[LDA] VSe₂ (P3̄m1, trigonal) (remark: not the ground state): density of states within about 0.2 eV of the Fermi level = 0.749 states/eV per atom, mean Fermi velocity = 3.269 10⁵ m/s, largest spin moment on one atom = 0.000 μB
[PBEsol] Pb₄HgRh (I422, tetragonal): density of states within about 0.2 eV of the Fermi level = 0.564 states/eV per atom
[WC] In₂Cu₂AuNi (P6̄m2, hexagonal): density of states within about 0.2 eV of the Fermi level = 0.330 states/eV per atom
[rev-vdW-DF2] Zr₄Se₃S (Pm3̄m, cubic) (remark: doubtful): density of states within about 0.2 eV of the Fermi level = 0.788 states/eV per atom
[r²SCAN] TaV2W3 (Cmmm): density of states within about 0.2 eV of the Fermi level = 0.771 states/eV per atom
[r²SCAN] NbN (P6₃mc, hexagonal): density of states within about 0.2 eV of the Fermi level = 0.255 states/eV per atom, mean Fermi velocity = 3.393 10⁵ m/s
[PBE] FeMnTe₂ (P3̄m1, trigonal), +1% uniaxial deformation along [0001], cell otherwise fixed (remark: doubtful): density of states within about 0.2 eV of the Fermi level = 0.464 states/eV per atom, spin polarisation near the Fermi level = 39.37 %
[LDA] In2AuGaP4 (Pmm2), +2.4% biaxial strain in the (100) plane: density of states within about 0.2 eV of the Fermi level = 0.390 states/eV per atom